| formula | case | functional | remark | stable charge state at the a-InGaZn4O7 VBM [e] | stable charge state at the CBM of amorphous InGaZn4O7 [e] |
|---|---|---|---|---|---|
| substitutional carbon (C_Hf) near the interface in an amorphous HfO2-on-InGaZn4O7 stack, both layers amorphous | 1.2 Å from interface 1 in a-HfO2, coordinated by 5 O | TASK | one site in one model; shallow levels aren't counted; includes a wider rearrangement of the stack | 2 | 0.00 |